Simulation summary

## Ir2Ba3O9 (P63/mmc)
r2SCAN meta-GGA results
calculated electronic band gap: 1.0 eV

## TiZnAg2S4 (I-4)
HSE06 hybrid DFT results
calculated electronic band gap: 2.1 eV

## ZnHfN2 (Pna21)
r2SCAN meta-GGA results
calculated electronic band gap: 2.9 eV

## Cr2P (P21/m), no spin
r2SCAN meta-GGA results
calculated electronic band gap: 0.0 eV